First-principles data

Calculations on CaIrGaSn (Cmc21) with SCAN+rVV10 yield a near-Fermi-level density of states (DOS, window half-width ≈ 0.2 eV) of 0.441 states/eV per atom.

Calculations on orthorhombic Sr3Al2SnGe(100) (Imm2, no. 44) (4.3 Å film) with r²SCAN+D3(BJ)-ATM yield a near-Fermi-level density of states (DOS, window half-width ≈ 0.2 eV) of 0.875 states/eV per atom.

Calculations on a (100) film of LaPdSb2 (about 9 Å thick, with Sn for the outermost Sb) with rev-vdW-DF2 (remark: doubtful) yield a near-Fermi-level density of states (DOS, window half-width ≈ 0.2 eV) of 0.496 states/eV per atom.

With vdW-DF-cx, we obtain for the (110) surface of Sr2InSn (Fm-3m) (5.6 Å film) (remark: doubtful) a near-Fermi-level density of states (DOS, window half-width ≈ 0.2 eV) of 0.716 states/eV per atom.

With DFT (PBEsol), we obtain for tetragonal CaCu2As2(100) (P4/nmm, no. 129) (6.2 Å film) a near-Fermi-level density of states (DOS, window half-width ≈ 0.2 eV) of 0.528 states/eV per atom.

Calculations on monoclinic YZr5N6(010) (C2/m, no. 12) (4.9 Å film) with DFT (LDA) yield a near-Fermi-level density of states (DOS, window half-width ≈ 0.2 eV) of 0.614 states/eV per atom.

With DFT (LDA), we obtain for orthorhombic YAsO(100) (Imm2, no. 44) (7.8 Å film) a near-Fermi-level density of states (DOS, window half-width ≈ 0.2 eV) of 0.129 states/eV per atom.

Calculations on the (001) surface of CaPtSi (P213) (9.5 Å film) with hybrid DFT (HSE06) yield a near-Fermi-level density of states (DOS, window half-width ≈ 0.2 eV) of 0.453 states/eV per atom.

Calculations on the (110) surface of Hf5Te4 (I4/m) (15.0 Å film) with hybrid DFT (HSE06) yield a near-Fermi-level density of states (DOS, window half-width ≈ 0.2 eV) of 0.410 states/eV per atom.

With DFT (PBEsol), we obtain for orthorhombic In2AlSb3(100) (Pmmn, no. 59) (12.5 Å film) a near-Fermi-level density of states (DOS, window half-width ≈ 0.2 eV) of 0.432 states/eV per atom.

With AM05, we obtain for SrLa4Te5 (I4/mmm) a near-Fermi-level density of states (DOS, window half-width ≈ 0.2 eV) of 0.617 states/eV per atom.

Calculations on cubic ScHfRuCo (F-43m, no. 216) with hybrid DFT (HSE06) yield a near-Fermi-level density of states (DOS, window half-width ≈ 0.2 eV) of 0.207 states/eV per atom and a mean Fermi velocity ⟨vF⟩ of 4.118 10⁵ m/s.

With DFT (r2SCAN), we obtain for hexagonal HfNiP (P63/mmc, no. 194) a near-Fermi-level density of states (DOS, window half-width ≈ 0.2 eV) of 0.466 states/eV per atom.

With DFT (LDA), we obtain for L12 NbRu3(311) (3.5 Å film) a near-Fermi-level density of states (DOS, window half-width ≈ 0.2 eV) of 1.644 states/eV per atom.

With DFT (PBEsol), we obtain for tetragonal CaMnAsH(100) (P4/nmm, no. 129) (7.6 Å film) a near-Fermi-level density of states (DOS, window half-width ≈ 0.2 eV) of 0.561 states/eV per atom, a spin polarisation of the electronic states near the Fermi level of -34.85 % and a largest atomic spin magnetic moment of 2.821 μB.

Calculations on a (010) film of Hf2TiIrO8 (about 10 Å thick ({110} on the underlying tetragonal axes), with Se for the outermost O) with DFT (PBEsol) (remark: doubtful) yield a near-Fermi-level density of states (DOS, window half-width ≈ 0.2 eV) of 0.241 states/eV per atom.

With DFT (r2SCAN), we obtain for a (001) film of Sc2TaNbGe2 (about 15 Å thick, with Ti for the outermost Sc) a near-Fermi-level density of states (DOS, window half-width ≈ 0.2 eV) of 0.558 states/eV per atom, a spin polarisation of the electronic states near the Fermi level of 38.95 % and a largest atomic spin magnetic moment of 1.167 μB.

Calculations on tetragonal Sn4PSe3(100) (I4/mmm, no. 139) (11.6 Å film) with HISS yield a near-Fermi-level density of states (DOS, window half-width ≈ 0.2 eV) of 0.283 states/eV per atom.

Calculations on tetragonal MgZr3Co2(101) (P4/mmm, no. 123) (8.8 Å film) with hybrid DFT (HSE06) yield a near-Fermi-level density of states (DOS, window half-width ≈ 0.2 eV) of 0.446 states/eV per atom, a spin polarisation of the electronic states near the Fermi level of 13.55 % and a largest atomic spin magnetic moment of 1.629 μB.

Calculations on tetragonal TiV2(110) (I4/mmm, no. 139) (6.4 Å film) with r²SCAN+D3(BJ)-ATM yield a near-Fermi-level density of states (DOS, window half-width ≈ 0.2 eV) of 1.681 states/eV per atom.

With DFT (PBEsol), we obtain for Sc3Mo4 (I4/mmm) a near-Fermi-level density of states (DOS, window half-width ≈ 0.2 eV) of 0.982 states/eV per atom.

With SCAN+rVV10, we obtain for a (101) film of NbPd (about 9 Å thick ({111} on the underlying cubic axes), with Ta for the outermost Nb) a near-Fermi-level density of states (DOS, window half-width ≈ 0.2 eV) of 0.868 states/eV per atom.

With WC, we obtain for trigonal Au3Ag3In2(11-20) (P3m1, no. 156) (5.9 Å film) (remark: doubtful) a near-Fermi-level density of states (DOS, window half-width ≈ 0.2 eV) of 0.420 states/eV per atom.

Calculations on cubic AuInSn(110) (F-43m, no. 216) (9.3 Å film) with r²SCAN+SOC yield a near-Fermi-level density of states (DOS, window half-width ≈ 0.2 eV) of 0.300 states/eV per atom.

Calculations on a (0001) film of Mg4PdAu2 (about 15 Å thick (on the ordered crystal's own axes), with Cd for the outermost Mg) with rMS-RPBEl yield a near-Fermi-level density of states (DOS, window half-width ≈ 0.2 eV) of 0.314 states/eV per atom.

Calculations on orthorhombic ScHf2NiCu2Al3(010) (Amm2, no. 38) (11.1 Å film) with DFT (r2SCAN) yield a near-Fermi-level density of states (DOS, window half-width ≈ 0.2 eV) of 0.639 states/eV per atom.

Calculations on a sheet of HfZrSeTe3 (Cm) (1 layer) with rVV10 yield a near-Fermi-level density of states (DOS, window half-width ≈ 0.2 eV) of 0.231 states/eV per atom.

With DFT (r2SCAN), we obtain for rhombohedral Sc4RhAu2Ag(10-10) (R-3m, no. 166) (6.8 Å film) a near-Fermi-level density of states (DOS, window half-width ≈ 0.2 eV) of 0.776 states/eV per atom.

Calculations on monoclinic Nb6Mo(100) (C2/m, no. 12) (10.2 Å film) with DFT (LDA) yield a near-Fermi-level density of states (DOS, window half-width ≈ 0.2 eV) of 1.252 states/eV per atom.

With DFT (LDA), we obtain for trigonal Ir7Rh2(10-10) (P-31m, no. 162) (8.1 Å film) (remark: doubtful) a near-Fermi-level density of states (DOS, window half-width ≈ 0.2 eV) of 1.258 states/eV per atom.

Calculations on a (001) film of WAl (about 12 Å thick ({100} on the underlying cubic axes), with Si for the outermost Al) with mTASK yield a near-Fermi-level density of states (DOS, window half-width ≈ 0.2 eV) of 0.354 states/eV per atom.

Calculations on tetragonal BaMg2AuZn(100) (I4mm, no. 107) (4.5 Å film) with hybrid DFT (HSE06) yield a near-Fermi-level density of states (DOS, window half-width ≈ 0.2 eV) of 0.504 states/eV per atom.